Computed values

Task: estimate the GGA-PBE result for LiCuO (Cmcm, orthorhombic).
Answer: structural energy difference relative to the Cmme form -42.02 meV/atom